Calculated properties

Q: What does HSE06 give for a hydrogen interstitial next to a missing silicon atom in quartz (SiO2) in P3_221 (total magnetization (μB): 1 for q = -2, 0 for q = -3, metastable minimum for q = -2) (remark: one charge is never the lowest (negative U); an unsure charge correction; such energies were too low in their lab check)?
A: The vertical emission energy if radiative (electron capture at charge -2) is 2.22 eV, the vertical photoionization energy (electron release from charge -3) is 4.83 eV, the vertical emission energy if radiative (hole capture at charge -3) is 2.99 eV and the vertical photoionization energy (hole release from charge -2) is 5.61 eV.